Simulation summary

an added oxygen atom in amorphous Ru46W28N26 (averaged over cells) was studied in r²SCAN (remark: not checked against measurements; a site's energy may be too low, if the glass itself settled; a most stable site has a host atom moved to another place, and a lower one may have been missed; the glass itself settled at a site, which makes this unsure; a learned potential made the glass), where its zero-point correction to the solution energy at the most stable site (from triplet O2 gas) equals 0.04 eV.